First-principles data

* LuSiTi (P4/nmm): DFT (r2SCAN) theoretical density 7.14 g/cc, decomposition energy ΔE$_d$ (compound minus competing phases) -30 meV/atom, cohesive energy E$_c$ 5.29 eV atom⁻¹, total DOS at the Fermi energy 0.44 per eV per atom
* O$_{11}$Zr$_6$ (Pmm2): DFT (r2SCAN) theoretical density 5.95 g/cc, decomposition energy ΔE$_d$ (compound minus competing phases) 82 meV/atom, cohesive energy E$_c$ 7.41 eV atom⁻¹
* As$_7$F$_{48}$N$_8$O$_{16}$Tc (P1): r²SCAN+rVV10 theoretical density 3.28 g/cc, decomposition energy ΔE$_d$ (compound minus competing phases) -4 meV/atom, cohesive energy E$_c$ 3.62 eV atom⁻¹
* strontium digermanide (P$\bar{3}$m1): rev-vdW-DF2 theoretical density 5.08 g/cc, decomposition energy ΔE$_d$ (compound minus competing phases) -44 meV/atom, total DOS at the Fermi energy 0.12 per eV per atom
* CeNi$_2$Si$_3$ (I4/mmm): DFT (PBEsol) theoretical density 6.26 g/cc, decomposition energy ΔE$_d$ (compound minus competing phases) 64 meV/atom, total DOS at the Fermi energy 0.50 per eV per atom
* ordered ZnSn$_{0.5}$Ge$_{0.5}$P$_2$ (I$\bar{4}$): DFT (r2SCAN) theoretical density 4.36 g/cc, decomposition energy ΔE$_d$ (compound minus competing phases) 7 meV/atom, cohesive energy E$_c$ 3.22 eV atom⁻¹
* calcium metagermanate (C2/c): DFT (r2SCAN) theoretical density 3.77 g/cc, decomposition energy ΔE$_d$ (compound minus competing phases) 39 meV/atom, cohesive energy E$_c$ 5.39 eV atom⁻¹ [measured: CaGeO3 (perovskite, Pnma): density 5.17 g/cm³]
* zirconium nitride fluoride (Pmmn): optB86b-vdW theoretical density 5.30 g/cc, decomposition energy ΔE$_d$ (compound minus competing phases) 80 meV/atom
* ZnP (Pbca): DFT (r2SCAN) theoretical density 4.66 g/cc, decomposition energy ΔE$_d$ (compound minus competing phases) 42 meV/atom, cohesive energy E$_c$ 2.68 eV atom⁻¹
* O$_6$Sc$_2$W (P4$_2$/mnm): DFT (r2SCAN) theoretical density 5.82 g/cc, decomposition energy ΔE$_d$ (compound minus competing phases) 9 meV/atom, cohesive energy E$_c$ 6.87 eV atom⁻¹
* Ti$_2$Zr (P6/mmm): DFT-LDA theoretical density 5.75 g/cc, decomposition energy ΔE$_d$ (compound minus competing phases) 46 meV/atom, total DOS at the Fermi energy 1.11 per eV per atom
* CaRh$_4$Th (F$\bar{4}$3m): DFT (r2SCAN) theoretical density 10.52 g/cc, decomposition energy ΔE$_d$ (compound minus competing phases) -10 meV/atom, cohesive energy E$_c$ 5.64 eV atom⁻¹, total DOS at the Fermi energy 0.51 per eV per atom
* CaIn$_4$Pd (Cmcm): DFT (r2SCAN) theoretical density 7.10 g/cc, decomposition energy ΔE$_d$ (compound minus competing phases) 11 meV/atom, cohesive energy E$_c$ 3.16 eV atom⁻¹, total DOS at the Fermi energy 0.32 per eV per atom
* CCr$_2$Si$_2$Th (P4/mmm): DFT (r2SCAN) theoretical density 7.70 g/cc, decomposition energy ΔE$_d$ (compound minus competing phases) 26 meV/atom, cohesive energy E$_c$ 5.43 eV atom⁻¹, total DOS at the Fermi energy 0.58 per eV per atom
* CaAl2Si2-type As$_2$BaMg$_2$: r²SCAN+rVV10 theoretical density 4.18 g/cc, decomposition energy ΔE$_d$ (compound minus competing phases) -126 meV/atom, cohesive energy E$_c$ 3.55 eV atom⁻¹
* C$_6$H$_6$ON$_2$S$_2$ (P2$_1$/c): r²SCAN+rVV10 theoretical density 1.62 g/cc, decomposition energy ΔE$_d$ (compound minus competing phases) 183 meV/atom, cohesive energy E$_c$ 4.79 eV atom⁻¹